First-principles data

vdW-DF-C09 predicts that MnHg₂Pb₂ (space group Fmmm, No. 69) has a volume per atom of 25.0 Å3/atom.